Simulation summary

CaAg$_{2}$ZnIn in Imm2, #44
functional: r²SCAN
optical dielectric constant (real part, 633 nm): -18
optical dielectric constant (imaginary part, 633 nm): 14

Zr4ZnAlN2 in P-6m2
functional: r²SCAN
optical dielectric constant (real part, 633 nm): 2.3
optical dielectric constant (imaginary part, 633 nm): 17

Ca4Pt3Ge in Pmm2
functional: r²SCAN
optical dielectric constant (real part, 633 nm): 2.4
optical dielectric constant (imaginary part, 633 nm): 15

Ca$_{4}$Au$_{3}$Sn in R$\bar{3}$m, #166
functional: r²SCAN
optical dielectric constant (real part, 633 nm): -12
optical dielectric constant (imaginary part, 633 nm): 8.3

AgTi$_{4}$S$_{8}$ in C2/m, #12
functional: r²SCAN
optical dielectric constant (real part, 633 nm): 7.3
optical dielectric constant (imaginary part, 633 nm): 8.3

MgCu$_{2}$As$_{2}$ in I4/mmm, #139
functional: r²SCAN
optical dielectric constant (real part, 633 nm): -7.9
optical dielectric constant (imaginary part, 633 nm): 11

La$_{3}$Pd$_{7}$Ga$_{2}$ in I4/mmm, #139
functional: r²SCAN
optical dielectric constant (real part, 633 nm): 4.1
optical dielectric constant (imaginary part, 633 nm): 17

Ca$_{2}$GeN$_{2}$ in Cmce, #64
functional: r²SCAN
optical dielectric constant (real part, 633 nm): 6.3
optical dielectric constant (imaginary part, 633 nm): 1.6

Sr6P2ON in C2/m
functional: r2SCAN+rVV10
optical dielectric constant (real part, 633 nm): 4.4
optical dielectric constant (imaginary part, 633 nm): 0.41

BaPtAuSn$_{2}$ in P4/nmm, #129
functional: r²SCAN
optical dielectric constant (real part, 633 nm): -9.4
optical dielectric constant (imaginary part, 633 nm): 15

osmium dioxide (OsO$_{2}$) in Pa$\bar{3}$, #205
functional: r²SCAN
optical dielectric constant (real part, 633 nm): -11
optical dielectric constant (imaginary part, 633 nm): 6.0

Ti3NbSe8 in R-3m
functional: r2SCAN+rVV10
optical dielectric constant (real part, 633 nm): 0.27
optical dielectric constant (imaginary part, 633 nm): 6.5

Nb$_{4}$NiAs in P4/mcc, #124
functional: r²SCAN
optical dielectric constant (real part, 633 nm): 0.67
optical dielectric constant (imaginary part, 633 nm): 31

CaScNi$_{2}$As$_{2}$ in P6$_{3}$/mmc, #194
functional: r²SCAN
optical dielectric constant (real part, 633 nm): 8.8
optical dielectric constant (imaginary part, 633 nm): 13

AgCu$_{3}$S$_{3}$ in R$\bar{3}$, #148
functional: r²SCAN
optical dielectric constant (real part, 633 nm): 0.94
optical dielectric constant (imaginary part, 633 nm): 0.63

MoGa in P4/nmm, #129
functional: r²SCAN
optical dielectric constant (real part, 633 nm): 18
optical dielectric constant (imaginary part, 633 nm): 23

CsNiS in C2/m, #12
functional: r2SCAN+rVV10
optical dielectric constant (real part, 633 nm): 4.2
optical dielectric constant (imaginary part, 633 nm): 1.0

Hf2RhIr in Pmmn
functional: r²SCAN
optical dielectric constant (real part, 633 nm): -1.8
optical dielectric constant (imaginary part, 633 nm): 15

La$_{2}$Ni$_{3}$P in Fmmm, #69
functional: r²SCAN
optical dielectric constant (real part, 633 nm): -5.9
optical dielectric constant (imaginary part, 633 nm): 20

CdSnAsP in R3m, #160
functional: r2SCAN+rVV10
optical dielectric constant (real part, 633 nm): 11
optical dielectric constant (imaginary part, 633 nm): 7.7

Ca$_{2}$YMg$_{6}$ in P6/mmm, #191
functional: r²SCAN
optical dielectric constant (real part, 633 nm): -8.8
optical dielectric constant (imaginary part, 633 nm): 9.7

Ti$_{2}$IrPdCu$_{2}$Ga$_{2}$ in P$\bar{4}$m2, #115
functional: r²SCAN
optical dielectric constant (real part, 633 nm): 3.5
optical dielectric constant (imaginary part, 633 nm): 25

CaIr$_{6}$Si$_{4}$ in P$\bar{6}$m2, #187
functional: r²SCAN
optical dielectric constant (real part, 633 nm): 6.3
optical dielectric constant (imaginary part, 633 nm): 24

LaY$_{2}$RhAl$_{3}$Si$_{2}$ in Amm2, #38
functional: r²SCAN
optical dielectric constant (real part, 633 nm): 10
optical dielectric constant (imaginary part, 633 nm): 21